We ran r²SCAN on Sn substituting for Al (12-fold site) in Pt3Zn3Al2 [Pm] (1 in 8) and found that its substitution energy is 1.90 eV.